Relaxed structures from a DFT study of these cases, among others:
- a bilayer of PtSSe (Se-Pt-S from the bottom) on SnS2 in AbC AcB stacking; sites lettered from the bottom, anions in capitals, strained to a common lattice
- a bilayer of PtSSe (Se-Pt-S from the bottom) on SnS2 in AbC BaC stacking; sites lettered from the bottom, anions in capitals, strained to a common lattice
- a bilayer of PtSSe (Se-Pt-S from the bottom) on SnS2 midway between AbC AcB and AbC BaC stacking; sites lettered from the bottom, anions in capitals, strained to a common lattice
- a bilayer of PtSSe (Se-Pt-S from the bottom) on SnS2 in AbC CbA stacking; sites lettered from the bottom, anions in capitals, strained to a common lattice
- a bilayer of PtSSe (Se-Pt-S from the bottom) on SnS2 sliding from AbC AcB to AbC BaC stacking; sites lettered from the bottom, anions in capitals, strained to a common lattice
- a bilayer of PtSSe (Se-Pt-S from the bottom) on SnS2 with its upper layer shifted 1/6 of the cell's long diagonal from AbC CbA stacking; sites lettered from the bottom, anions in capitals, strained to a common lattice
- a bilayer of PtSSe (Se-Pt-S from the bottom) on SnS2 with its upper layer shifted 5/12 of the cell's long diagonal from AbC CbA stacking; sites lettered from the bottom, anions in capitals, strained to a common lattice
- a bilayer of PtSSe (Se-Pt-S from the bottom) on SnS2 with its upper layer shifted 7/12 of the cell's long diagonal from AbC CbA stacking; sites lettered from the bottom, anions in capitals, strained to a common lattice

They can include metastable forms, forms that only their symmetry keeps from distorting, and reference structures, such as a clean host or a free molecule. Many lattices were held, and may come from another functional.

A free-standing sheet (1 Pt, 3 S, 1 Se and 1 Sn atoms), relaxed in r2SCAN+rVV10:
6
Lattice="3.1435 -1.8149 0 3.1435 1.8149 0 0 0 23" pbc="T T F"
S 0 0 6.851
Sn 2.096 0 8.328
S 4.191 0 9.806
Se 4.191 0 13.595
Pt 2.096 0 14.934
S 0 0 16.148

A free-standing sheet (1 Pt, 3 S, 1 Se and 1 Sn atoms), relaxed in r2SCAN+rVV10 with the layers' lateral shift held:
6
Lattice="3.1435 -1.8149 0 3.1435 1.8149 0 0 0 23" pbc="T T F"
S 0.006 0 6.991
Sn 2.098 0 8.468
S 4.183 0 9.946
Se 5.241 0 13.456
Pt 3.143 0 14.793
S 1.047 0 16.008

A free-standing sheet (1 Pt, 3 S, 1 Se and 1 Sn atoms), relaxed in r2SCAN+rVV10:
6
Lattice="3.1435 -1.8149 0 3.1435 1.8149 0 0 0 23" pbc="T T F"
S 0 0 7.192
Sn 2.096 0 8.668
S 4.191 0 10.146
Se 0 0 13.257
Pt 4.191 0 14.593
S 2.096 0 15.808

A free-standing sheet (1 Pt, 3 S, 1 Se and 1 Sn atoms), relaxed in r2SCAN+rVV10 with the layers' lateral shift held:
6
Lattice="3.1435 -1.8149 0 3.1435 1.8149 0 0 0 23" pbc="T T F"
S 6.282 0 7.157
Sn 2.093 0 8.633
S 4.198 0 10.111
Se 0.523 0 13.291
Pt 4.715 0 14.627
S 2.62 0 15.843

A free-standing sheet (1 Pt, 3 S, 1 Se and 1 Sn atoms), relaxed in r2SCAN+rVV10 with the layers' lateral shift held:
6
Lattice="3.1435 -1.8149 0 3.1435 1.8149 0 0 0 23" pbc="T T F"
S 6.283 0 7.122
Sn 2.094 0 8.599
S 4.197 0 10.077
Se 1.048 0 13.326
Pt 5.238 0 14.662
S 3.144 0 15.877

A free-standing sheet (1 Pt, 3 S, 1 Se and 1 Sn atoms), relaxed in r2SCAN+rVV10 with the layers' lateral shift held:
6
Lattice="3.1435 -1.8149 0 3.1435 1.8149 0 0 0 23" pbc="T T F"
S 6.286 0 7.141
Sn 2.096 0 8.617
S 4.192 0 10.095
Se 1.573 0 13.308
Pt 5.762 0 14.643
S 3.667 0 15.859

A free-standing sheet (1 Pt, 3 S, 1 Se and 1 Sn atoms), relaxed in r2SCAN+rVV10:
6
Lattice="3.1435 -1.8149 0 3.1435 1.8149 0 0 0 23" pbc="T T F"
S 0 0 7.172
Sn 2.096 0 8.648
S 4.191 0 10.125
Se 2.096 0 13.278
Pt 0 0 14.611
S 4.191 0 15.829

A free-standing sheet (1 Pt, 3 S, 1 Se and 1 Sn atoms), relaxed in r2SCAN+rVV10 with the layers' lateral shift held:
6
Lattice="3.1435 -1.8149 0 3.1435 1.8149 0 0 0 23" pbc="T T F"
S 6.284 0 6.982
Sn 2.094 0 8.458
S 4.197 0 9.937
Se 3.141 0 13.465
Pt 1.049 0 14.803
S 5.24 0 16.017

A free-standing sheet (1 Pt, 3 S, 1 Se and 1 Sn atoms), relaxed in rev-vdW-DF2:
6
Lattice="3.1618 -1.8255 0 3.1618 1.8255 0 0 0 23" pbc="T T F"
S 0 0 6.883
Sn 2.108 0 8.379
S 4.216 0 9.879
Se 4.216 0 13.555
Pt 2.108 0 14.901
S 0 0 16.115

A free-standing sheet (1 Pt, 3 S, 1 Se and 1 Sn atoms), relaxed in rev-vdW-DF2 with the layers' lateral shift held:
6
Lattice="3.1618 -1.8255 0 3.1618 1.8255 0 0 0 23" pbc="T T F"
S 0.007 0 7.023
Sn 2.112 0 8.519
S 4.205 0 10.019
Se 5.272 0 13.416
Pt 3.161 0 14.76
S 1.053 0 15.975

A free-standing sheet (1 Pt, 3 S, 1 Se and 1 Sn atoms), relaxed in rev-vdW-DF2:
6
Lattice="3.1618 -1.8255 0 3.1618 1.8255 0 0 0 23" pbc="T T F"
S 0 0 7.233
Sn 2.108 0 8.728
S 4.216 0 10.227
Se 0 0 13.207
Pt 4.216 0 14.551
S 2.108 0 15.767

A free-standing sheet (1 Pt, 3 S, 1 Se and 1 Sn atoms), relaxed in rev-vdW-DF2 with the layers' lateral shift held:
6
Lattice="3.1618 -1.8255 0 3.1618 1.8255 0 0 0 23" pbc="T T F"
S 6.317 0 7.197
Sn 2.105 0 8.691
S 4.226 0 10.191
Se 0.526 0 13.243
Pt 4.742 0 14.587
S 2.636 0 15.803

A free-standing sheet (1 Pt, 3 S, 1 Se and 1 Sn atoms), relaxed in rev-vdW-DF2 with the layers' lateral shift held:
6
Lattice="3.1618 -1.8255 0 3.1618 1.8255 0 0 0 23" pbc="T T F"
S 6.318 0 7.164
Sn 2.105 0 8.658
S 4.224 0 10.158
Se 1.054 0 13.277
Pt 5.268 0 14.619
S 3.163 0 15.836

A free-standing sheet (1 Pt, 3 S, 1 Se and 1 Sn atoms), relaxed in rev-vdW-DF2 with the layers' lateral shift held:
6
Lattice="3.1618 -1.8255 0 3.1618 1.8255 0 0 0 23" pbc="T T F"
S 6.322 0 7.182
Sn 2.107 0 8.677
S 4.218 0 10.176
Se 1.582 0 13.259
Pt 5.795 0 14.6
S 3.689 0 15.817

A free-standing sheet (1 Pt, 3 S, 1 Se and 1 Sn atoms), relaxed in rev-vdW-DF2:
6
Lattice="3.1618 -1.8255 0 3.1618 1.8255 0 0 0 23" pbc="T T F"
S 0 0 7.222
Sn 2.108 0 8.716
S 4.216 0 10.215
Se 2.108 0 13.221
Pt 0 0 14.56
S 4.216 0 15.779

A free-standing sheet (1 Pt, 3 S, 1 Se and 1 Sn atoms), relaxed in rev-vdW-DF2 with the layers' lateral shift held:
6
Lattice="3.1618 -1.8255 0 3.1618 1.8255 0 0 0 23" pbc="T T F"
S 6.32 0 7.012
Sn 2.106 0 8.508
S 4.222 0 10.008
Se 3.16 0 13.427
Pt 1.056 0 14.771
S 5.27 0 15.986

A free-standing sheet (1 Pt, 3 S, 1 Se and 1 Sn atoms), relaxed in optB86b-vdW:
6
Lattice="3.1578 -1.8231 0 3.1578 1.8231 0 0 0 23" pbc="T T F"
S 0 0 6.884
Sn 2.105 0 8.38
S 4.21 0 9.88
Se 4.21 0 13.551
Pt 2.105 0 14.899
S 0 0 16.114

A free-standing sheet (1 Pt, 3 S, 1 Se and 1 Sn atoms), relaxed in optB86b-vdW with the layers' lateral shift held:
6
Lattice="3.1578 -1.8231 0 3.1578 1.8231 0 0 0 23" pbc="T T F"
S 0.007 0 7.02
Sn 2.109 0 8.516
S 4.199 0 10.016
Se 5.265 0 13.415
Pt 3.157 0 14.762
S 1.051 0 15.978

A free-standing sheet (1 Pt, 3 S, 1 Se and 1 Sn atoms), relaxed in optB86b-vdW:
6
Lattice="3.1578 -1.8231 0 3.1578 1.8231 0 0 0 23" pbc="T T F"
S 0 0 7.229
Sn 2.105 0 8.724
S 4.21 0 10.223
Se 0 0 13.208
Pt 4.21 0 14.553
S 2.105 0 15.771

A free-standing sheet (1 Pt, 3 S, 1 Se and 1 Sn atoms), relaxed in optB86b-vdW with the layers' lateral shift held:
6
Lattice="3.1578 -1.8231 0 3.1578 1.8231 0 0 0 23" pbc="T T F"
S 6.309 0 7.191
Sn 2.102 0 8.686
S 4.22 0 10.186
Se 0.526 0 13.245
Pt 4.736 0 14.59
S 2.633 0 15.808

A free-standing sheet (1 Pt, 3 S, 1 Se and 1 Sn atoms), relaxed in optB86b-vdW with the layers' lateral shift held:
6
Lattice="3.1578 -1.8231 0 3.1578 1.8231 0 0 0 23" pbc="T T F"
S 6.31 0 7.158
Sn 2.103 0 8.653
S 4.218 0 10.152
Se 1.053 0 13.279
Pt 5.262 0 14.624
S 3.159 0 15.842

A free-standing sheet (1 Pt, 3 S, 1 Se and 1 Sn atoms), relaxed in optB86b-vdW with the layers' lateral shift held:
6
Lattice="3.1578 -1.8231 0 3.1578 1.8231 0 0 0 23" pbc="T T F"
S 6.314 0 7.176
Sn 2.105 0 8.671
S 4.212 0 10.17
Se 1.58 0 13.262
Pt 5.788 0 14.604
S 3.684 0 15.824

A free-standing sheet (1 Pt, 3 S, 1 Se and 1 Sn atoms), relaxed in optB86b-vdW:
6
Lattice="3.1578 -1.8231 0 3.1578 1.8231 0 0 0 23" pbc="T T F"
S 0 0 7.213
Sn 2.105 0 8.708
S 4.21 0 10.207
Se 2.105 0 13.226
Pt 0 0 14.567
S 4.21 0 15.787

A free-standing sheet (1 Pt, 3 S, 1 Se and 1 Sn atoms), relaxed in optB86b-vdW with the layers' lateral shift held:
6
Lattice="3.1578 -1.8231 0 3.1578 1.8231 0 0 0 23" pbc="T T F"
S 6.312 0 7.009
Sn 2.103 0 8.505
S 4.216 0 10.005
Se 3.155 0 13.427
Pt 1.054 0 14.773
S 5.264 0 15.989

A free-standing sheet (1 Pt, 3 S, 1 Se and 1 Sn atoms), relaxed in LDA:
6
Lattice="3.1241 -1.8037 0 3.1241 1.8037 0 0 0 23" pbc="T T F"
S 0 0 6.961
Sn 2.083 0 8.437
S 4.165 0 9.917
Se 4.165 0 13.533
Pt 2.083 0 14.854
S 0 0 16.037

A free-standing sheet (1 Pt, 3 S, 1 Se and 1 Sn atoms), relaxed in LDA with the layers' lateral shift held:
6
Lattice="3.1241 -1.8037 0 3.1241 1.8037 0 0 0 23" pbc="T T F"
S 0.006 0 7.111
Sn 2.086 0 8.586
S 4.156 0 10.067
Se 5.208 0 13.383
Pt 3.123 0 14.703
S 1.041 0 15.887

A free-standing sheet (1 Pt, 3 S, 1 Se and 1 Sn atoms), relaxed in LDA:
6
Lattice="3.1241 -1.8037 0 3.1241 1.8037 0 0 0 23" pbc="T T F"
S 0 0 7.352
Sn 2.083 0 8.826
S 4.165 0 10.307
Se 0 0 13.143
Pt 4.165 0 14.462
S 2.083 0 15.648

A free-standing sheet (1 Pt, 3 S, 1 Se and 1 Sn atoms), relaxed in LDA with the layers' lateral shift held:
6
Lattice="3.1241 -1.8037 0 3.1241 1.8037 0 0 0 23" pbc="T T F"
S 6.24 0 7.316
Sn 2.079 0 8.79
S 4.177 0 10.272
Se 0.52 0 13.179
Pt 4.686 0 14.497
S 2.604 0 15.684

A free-standing sheet (1 Pt, 3 S, 1 Se and 1 Sn atoms), relaxed in LDA with the layers' lateral shift held:
6
Lattice="3.1241 -1.8037 0 3.1241 1.8037 0 0 0 23" pbc="T T F"
S 6.241 0 7.277
Sn 2.08 0 8.751
S 4.176 0 10.233
Se 1.042 0 13.219
Pt 5.205 0 14.536
S 3.125 0 15.723

A free-standing sheet (1 Pt, 3 S, 1 Se and 1 Sn atoms), relaxed in LDA with the layers' lateral shift held:
6
Lattice="3.1241 -1.8037 0 3.1241 1.8037 0 0 0 23" pbc="T T F"
S 6.245 0 7.299
Sn 2.082 0 8.773
S 4.169 0 10.255
Se 1.563 0 13.198
Pt 5.726 0 14.513
S 3.645 0 15.701

A free-standing sheet (1 Pt, 3 S, 1 Se and 1 Sn atoms), relaxed in LDA:
6
Lattice="3.1241 -1.8037 0 3.1241 1.8037 0 0 0 23" pbc="T T F"
S 0 0 7.35
Sn 2.083 0 8.823
S 4.165 0 10.304
Se 2.083 0 13.149
Pt 0 0 14.461
S 4.165 0 15.651

A free-standing sheet (1 Pt, 3 S, 1 Se and 1 Sn atoms), relaxed in LDA with the layers' lateral shift held:
6
Lattice="3.1241 -1.8037 0 3.1241 1.8037 0 0 0 23" pbc="T T F"
S 6.246 0 7.094
Sn 2.081 0 8.569
S 4.169 0 10.049
Se 3.123 0 13.401
Pt 1.043 0 14.721
S 5.207 0 15.905

A free-standing sheet (1 Pt, 3 S, 1 Se and 1 Sn atoms), relaxed in r2SCAN+rVV10 with the layers' lateral shift held:
6
Lattice="3.1435 -1.8149 0 3.1435 1.8149 0 0 0 23" pbc="T T F"
S 3.141 1.809 7.065
Sn 2.094 -0.003 8.541
S 4.195 0.009 10.019
Se 1.048 0.451 13.383
Pt 5.238 0.455 14.72
S 3.144 0.455 15.935
